{"compound": "hexagonal GaN", "system": "vacant Ga site neighboring a B-on-Ga substitution, defect charge -3, C1 point symmetry", "method": "RPBE at r2SCAN's lattice", "remark": "the defect has a further local mode, which wasn't calculated; further local modes may be missing", "bond length B-N (the shortest at the defect) [Å]": 1.520}